Calculated properties

Q: What does ωB97M-V/SMD//B3LYP-D4 give for the aqueous cleavage of the Si-C bond of Si(OH)3-C≡CH (a cluster model of a low-k film, as made or after a plasma) by F⁻ (3 further explicit waters, etchant at 1 mol/L, associative path) (remark: this method missed its lab check; the change with temperature is unreliable; B3LYP-D4 and ωB97M-V disagree, so the saddle may be misplaced)?
A: The Gibbs energy barrier at 80 °C (largest rise from the reactants or any minimum reached first) is 58.8 kJ/mol and the log10 of the Eyring rate per bond in s⁻¹ (80 °C, 1 mol/L of etchant) is 4.2.